* clean Ru(0001), HfCl4 adsorbed on a full inhibitor layer of (dimethylamino)dimethyl(3,3,3-trifluoropropyl)silane (bound by SiMe2(C2H4CF3)(NMe2) → SiC7H15NF3* + ½ H2; 1.9 per nm²), less one molecule per cell,, A = 1.57 nm² per cell: transition-state theory on r2SCAN+rVV10 (remark: not checked against measurements; with estimated vibrations) Arrhenius activation energy of molecular desorption at 250 °C 3.14 eV, log10 of the pre-exponential for desorption of the adsorbed molecule without reaction, in s⁻¹, at 250 °C 17.6, log10 of the rate constant for non-dissociative desorption in s⁻¹ at 150 °C -19.8, log10 of the rate constant for non-dissociative desorption in s⁻¹ at 250 °C -12.6, log10 of the rate constant for non-dissociative desorption in s⁻¹ at 350 °C -7.8
* bare Cu(111), reaction [C8H18O3P]* + HfCl4 → Cl* + [C8H18O3P]HfCl3* at a full inhibitor layer of octylphosphonic acid (bound by OctPO3H2 → PC8H18O3* + ½ H2; 5.4 per nm²), 1.48 nm² cell: r2SCAN+rVV10 (remark: not checked against measurements) reaction energy from the separated reactants to the adsorbed products 0.88 eV
* bare TiN(100), Mo(CO)6 adsorbed on a full inhibitor layer of trimethoxy(propyl)silane (bound by Si(nPr)(OMe)3 → SiC5H13O2* + CH3O*; 1.7 per nm²), less one molecule per cell,, 1.78 nm² cell: transition-state theory on rev-vdW-DF2//r2SCAN+rVV10 (remark: not checked against measurements; the adsorbed precursor has a lower state, perhaps behind a barrier; with estimated vibrations) Arrhenius activation energy of molecular desorption at 250 °C 0.82 eV, log10 of the rate constant for non-dissociative desorption in s⁻¹ at 150 °C 9.1, log10 of the rate constant for non-dissociative desorption in s⁻¹ at 250 °C 11.0, log10 of the rate constant for non-dissociative desorption in s⁻¹ at 350 °C 12.3
* hydroxylated monoclinic ZrO2(-111), with 4.5 bridging OH per nm², reaction [C4H10O3P]H* + Hf(NMe2)4 → [C4H10O3P]Hf(NMe2)3* + HNMe2 (Hf(NMe2)4 = tetrakis(dimethylamido)hafnium) at a full inhibitor layer of butylphosphonic acid (bound by BuPO3H2 + OH* → PC4H10O3* + H2O; 4.5 per nm²), less one molecule per cell,, 1.33 nm² cell, gas at 10 Pa: transition-state theory on HSE06-D3(BJ)//r2SCAN+rVV10 (remark: not checked against measurements; a chelated product may be lower; the reference layer relaxed to a lower form; with estimated vibrations) log10[k_des(product) (s⁻¹)] at 250 °C 8.8
* clean W(110), reaction [C5H8N]* + Hf(NMe2)4 → NMe2* + [C5H8N]Hf(NMe2)3* (Hf(NMe2)4 = tetrakis(dimethylamido)hafnium) at a full inhibitor layer of pentanenitrile (bound by BuCN → C5H8N* + ½ H2; 2.7 per nm²), A = 1.48 nm² per cell: r2SCAN+rVV10 (remark: not checked against measurements; the top may be a constrained point on the way into the layer) E_TS − E(separated reactants) 0.43 eV, E_a from the adsorbed state 1.35 eV
* hydroxylated monoclinic HfO2(-111), with 2.3 terminal OH and 2.3 bridging OH per nm², MoO2Cl2 adsorbed on a full inhibitor layer of aniline (bound by aniline + OH* → C6H6N* + H2O; 4.6 per nm²), less one molecule per cell,, 1.31 nm² cell: optB88-vdW//r2SCAN+rVV10 (remark: not checked against measurements) molecular adsorption energy (negative if bound) -1.28 eV
* OH-terminated amorphous SiO2 (4.1 OH nm⁻²), reaction O-H* + Cu(hfac)2 → O-Cu(hfac)* + Hhfac (Cu(hfac)2 = bis(hexafluoroacetylacetonato)copper) at a full inhibitor layer of (dimethylamino)trimethylsilane (bound by SiMe3(NMe2) + H* → SiC3H9* + C2H7N; 2.8 per nm²), less one molecule per cell,, surface cell area 1.45 nm², p = 10 Pa: transition-state theory on ωB97M-V//r2SCAN+rVV10 (remark: not checked against measurements; an unconfirmed saddle; one patch of a glass that a learned potential made; the slab has a lower form; with estimated vibrations) Arrhenius E_a of the reaction from the adsorbed state at 250 °C 1.12 eV, log10(k/s⁻¹) from the adsorbed state at 250 °C 1.4, decadic logarithm of the reverse reaction rate constant, k in s⁻¹, at 250 °C 11.6, log10 of the reaction probability per surface collision at 250 °C -8.4
* native-oxide model for ruthenium consisting of a disordered RuO2 layer on Ru(0001) with 3.8 OH per square nanometre, reaction O-H* + Zr(NMe2)4 → O-Zr(NMe2)3* + HNMe2 (Zr(NMe2)4 = tetrakis(dimethylamido)zirconium), A = 1.57 nm² per cell: r2SCAN+rVV10 (remark: this method missed its lab check on barriers; one patch of a glass that a learned potential made) E_TS − E(separated reactants) -3.73 eV
* (0001) face of beta-Si3N4 carrying 6.0 silicon-hydrogen bonds and 6.0 NH groups per square nanometre, reaction Si-H* + Ru(EtCp)2 → Si-Ru(EtCp)* + EtCpH (Ru(EtCp)2 = bis(ethylcyclopentadienyl)ruthenium), A = 1.50 nm² per cell: optB88-vdW//r2SCAN+rVV10 (remark: r2SCAN+rVV10 missed its lab check on barriers) E_a from the adsorbed state 2.59 eV, E_TS − E(separated reactants) 1.66 eV
* amorphous MoO3 with 4.1 OH per nm² (a model of molybdenum's native oxide), carrying the product of Ru(dmbd)(CO)3 → Ru(dmbd)(CO)2* + CO, reaction Ru(dmbd)(CO)2* + H2 → Ru(dmbd)(CO)2(H2) (which leaves the surface), A = 1.46 nm² per cell: HSE06-D3(BJ)//r2SCAN+rVV10 (remark: not checked against measurements; a structure isn't fully relaxed; its electronic state is in doubt; one patch of a glass that a learned potential made; the precursor's own reaction is doubtful) reaction energy from the separated reactants to the adsorbed products -0.07 eV, energy required to desorb the gaseous product 1.19 eV
* (2×1)-O/Mo(110) with 1/2 ML of O at 3-fold sites, tetrakis(dimethylamido)hafnium adsorbed on a full inhibitor layer of aniline (bound by aniline → C6H6N* + ½ H2; 3.9 per nm²), surface cell area 1.82 nm², p = 10 Pa: transition-state theory on r2SCAN+rVV10 (remark: not checked against measurements; with estimated vibrations) common logarithm of the fraction of sites occupied by the intact molecule at equilibrium at 250 °C, disregarding reactions -8.3
* Si0.5Ge0.5(100) terminated with OH on the Si atom and H on the Ge atom of every dimer, on alternate sides of the row, reaction O-H* + MoO2Cl2 → O-MoO2Cl* + HCl, A = 1.22 nm² per cell: rev-vdW-DF2//r2SCAN+rVV10 (remark: r2SCAN+rVV10 missed its lab check on barriers; one random arrangement of the alloy) E_TS − E(separated reactants) -0.18 eV
* Cu2O(100) with 5.6 μ-OH/nm² (a copper native-oxide model) bearing the O-MoO2Br* product of O-H* + MoO2Br2 → O-MoO2Br* + HBr, reaction MoO2Br* + H2 → MoHOBr(OH)*, A = 1.43 nm² per cell: r2SCAN+rVV10 (remark: the path was followed in a higher electronic state) interatomic distance across the newly formed H–O bond in the relaxed product 0.96 Å, interatomic distance across the newly formed Mo–H bond in the relaxed product 1.71 Å
* bare NiSi(010), in the setting Pnma, whose b is the shortest axis, reaction Hf(NEtMe)4 → Hf(NEtMe)3* + NEtMe* (with further changes of bonds; Hf(NEtMe)4 = tetrakis(ethylmethylamido)hafnium), 2.26 nm² cell: r2SCAN+rVV10 (remark: other bonds change too; the saddle may be that of another motion; the slab has a lower form) transition-state Bader charge of the reacting Hf atom 2.11 e, transition-state Bader charge of the reacting N atom -1.47 e